Task: estimate the r2SCAN+rVV10 result for the reaction Y-O-H* + SiMe3(NMe2) → Y-O-SiMe3* + HNMe2 (next cycle's ligand exchange; following O-H* + YCp3 → O-Y(C5H5)2* + CpH and then O-Y(C5H5)2* + H2O → O-Y(C5H5)(OH)* + CpH and then O-Y(C5H5)(OH)* + H2O → O-Y(OH)2* + CpH; the grafted Y is bonded to three O and one OH of the surface) on α-cristobalite SiO2(101) surface with 4.9 single silanol groups/nm² (simulation cell of area 1.63 nm²) (remark: a surface group had already gained or lost an atom, unlike in the equation; the reference surface relaxed to a lower form; the starting fragment isn't quite the equation's).
Answer: zero-point correction to the activation barrier (from the adsorbed state) -0.03 eV, zero-point correction to the transition-state energy (relative to the separated reactants) -0.03 eV, zero-point correction to the adsorption energy before reaction 0.01 eV and zero-point correction to the reaction energy (from the separated reactants to the separated products) 0.09 eV